Formula; Space group; System; Theory; Remark; Result
Tl atom dissolved interstitially in amorphous Si₃N₄; -; averaged over the lowest-energy site in each cell; DD-PBE0 on r2SCAN geometries; "not checked against measurements; a learned potential made the glass; the guest binds to a flaw of the glass in some cells; charge or spin leaves the guest in some cells"; (+3/+1) transition level above the valence band 0.73 eV
isolated indium adatom on an unsupported 2H-MoSe₂ monolayer; -; -; r2SCAN+rVV10; such values missed their lab check; "(+1/0) donor level above the valence band 1.17 eV; (+1/0) donor level below the conduction band 0.40 eV; position of the +1/0 defect transition level relative to E_vac -4.41 eV"
ceria (CeO2); Fm-3m; interstitial Si; DD-RSH-CAM; "r2SCAN misplaces the host's 4f levels; a lower state may be missing; this method missed its lab check"; "(+4/+3) transition level above the valence band 3.30 eV; (+4/+3) transition level below the conduction band 1.84 eV; (+3/+2) triple donor level above the valence band 3.88 eV; (+3/+2) triple donor level below the conduction band 1.25 eV"
wurtzite AlN; P63mc; Ge on Al's site next to Si on Al's site, in its lowest form at each charge; hybrid DFT (HSE06); "the pair may not be bound; its two charges lie on unlike sites or axes; not checked against measurements"; "(+2/0) transition level above the valence band 4.10 eV; pressure derivative of the (+2/0) level position above the valence-band maximum 22 meV/GPa; ∂(E_CBM − ε(+2/0))/∂P 21 meV/GPa"
4H-SiC; P6₃mc, No. 186; substitutional platinum impurity at the silicon site, global-minimum configuration found for each charge state; hybrid DFT (HSE06); "the spin is unsure; not checked against measurements"; "(+1/0) donor level above the valence band 1.20 eV; pressure derivative of the (+1/0) level position above the valence-band maximum 5 meV/GPa; ∂(E_CBM − ε(+1/0))/∂P -2 meV/GPa"
cubic ordered In₀.₇₅Al₀.₂₅As; P-43m, No. 215; boron at an interstitial site, ordered alloy; hybrid DFT (HSE06); "a charge may not be stable; a lower state may be missing; spin-orbit coupling matters here, and is left out; this method missed its lab check"; "(+3/+1) transition level above the valence band 0.14 eV; (+3/+1) transition level below the conduction band 0.90 eV"
2H-WSe₂; P6₃/mmc, No. 194; substitutional sodium impurity at the tungsten site; DD-RSH-CAM; -; "(0/−1) acceptor level above the valence band 0.50 eV; (0/−1) acceptor level below the conduction band 1.01 eV; (−1/−2) double acceptor level above the valence band 0.92 eV; (−1/−2) double acceptor level below the conduction band 0.59 eV"
In substituting for S in free-standing monolayer 2H-MoS₂; -; -; r2SCAN+rVV10; such values missed their lab check; "(+1/0) donor level above the valence band 0.51 eV; (+1/0) donor level below the conduction band 1.25 eV; position of the +1/0 defect transition level relative to E_vac -5.65 eV; (0/−1) acceptor level above the valence band 1.51 eV; (0/−1) acceptor level below the conduction band 0.25 eV; position of the 0/-1 defect transition level relative to E_vac -4.65 eV"
bixbyite In₂O₃; -; cobalt at an interstitial site; r2SCAN with HSE06 band edges; "a lower state may be missing; less sure for a partly filled d or f shell; the host's gap may be too narrow"; "(+2/+1) double donor level above the valence band 2.29 eV; (+2/+1) double donor level below the conduction band 0.32 eV"
substitutional N at the O site in a-InGaZnO with In:Ga:Zn = 2:1:2; -; site: O, original bonds: O–Ga 1.78 Å, O–Ga 1.91 Å, O–In 2.15 Å; DFT (r2SCAN); "a learned potential made the glass; not checked against measurements, and a related check on crystals missed; one site in one model"; (+1/−1) transition level above the valence band 0.99 eV
α-quartz SiO₂; P3₂21, No. 154; potassium at an interstitial site, spin magnetic moments of 0 and 1 μB in charge states +1 and 0, respectively; DD-r2SCAN; one charge is never the lowest (negative U); "(+1/0) donor level above the valence band 9.32 eV; (+1/0) donor level below the conduction band 1.26 eV"
added Ni atom in a-SiCN:H (H content 39 at.%); -; averaged over the lowest-energy site in each cell; DFT (r2SCAN); "not checked against measurements; the glass is a bond-switching model"; "(+2/+1) double donor level above the valence band 0.26 eV; (+1/0) donor level above the valence band 1.13 eV; (0/−1) acceptor level above the valence band 2.61 eV"
2H-WS2; P63/mmc; In on W's site; hybrid DFT (HSE06); not checked against measurements; "(0/−1) acceptor level above the valence band 0.39 eV; (0/−1) acceptor level below the conduction band 1.20 eV; (−1/−2) double acceptor level above the valence band 1.13 eV; (−1/−2) double acceptor level below the conduction band 0.46 eV"
monoclinic HfO2; P21/c; Al on Hf's site, net spin 2 μB at charge +1 and 1 μB at charge 0; HISS; "the same atoms are lower as another defect; the host itself traps this carrier about as well; this method missed its lab check"; "(+1/0) donor level above the valence band 0.96 eV; (+1/0) donor level below the conduction band 5.61 eV"
orthorhombic ordered Hf₀.₅Zr₀.₅O₂; Cmmm, No. 65; substitutional germanium impurity at the hafnium site; G0W0 from r2SCAN + r2SCAN relaxation energies; "the host's gap may be too narrow; not converged with the cell's size; not checked against measurements"; (0/−2) transition level above the valence band 4.09 eV
zinc-blende CdS; F-43m; As on S's site; DD-RSH-CAM; "an unsure finite-size correction; this method missed its lab check"; "(+5/+3) transition level above the valence band 0.43 eV; (+5/+3) transition level below the conduction band 2.25 eV"